monoclinic ordered In0.25Al0.75P [Pm], neutral indium on the phosphorus site (In_P) (site 1 of 4), calculated in a cell of 32 atoms by DD-r²SCANH → calculated HOMO-LUMO gap 0.867 eV, net spin magnetic moment per cell 2 μ_B, maximum site-projected spin moment 0.253 μ_B